{"formula": "Fe3Co3Pb2C2", "sg": "#115", "xc": "DFT-PBEsol", "magnetization M [μB per atom]": 0.22}
{"formula": "Co2PdPtCu4", "sg": "#99", "xc": "WC", "magnetization M [μB per atom]": 0.50}